{"formula": "polar orthorhombic (Pca21) ZrO2 with Ca on 6.25% of the cation sites and compensating vacancies on 3.12% of the O sites", "case": "(001) film at 0% biaxial strain, one quasi-random Zr30Ca2O62 cell, uniform polarization reversal through the tetragonal structure", "xc": "HSE06 on r2SCAN+rVV10 geometries", "remark": "not checked against measurements; the polar phase is strongly distorted; the reversed state isn't stable", "barrier to the t-phase [meV per formula unit]": 8.8}
{"formula": "polar orthorhombic (Pca21) Hf0.5Zr0.5O2 with Y on 12.5% of the cation sites and compensating vacancies on 3.12% of the O sites", "case": "(001) film at 0% biaxial strain, one quasi-random Hf14Zr14Y4O62 cell, uniform polarization reversal through the tetragonal structure", "xc": "HSE06 on r2SCAN+rVV10 geometries", "remark": "not checked against measurements; the reversed state isn't stable", "barrier to the t-phase [meV per formula unit]": 24.9}
{"formula": "polar orthorhombic (Pca21) Hf0.5Zr0.5O2 with K on 6.25% of the cation sites and compensating vacancies on 4.69% of the O sites", "case": "stress-free, one quasi-random Hf15Zr15K2O61 cell, uniform polarization reversal through the tetragonal structure", "xc": "r2SCAN+rVV10", "remark": "not checked against measurements; a more distorted form of the stress-free polar phase is lower; the tetragonal structure is distorted; the reversed state isn't stable", "barrier to the t-phase [meV per formula unit]": 28.7}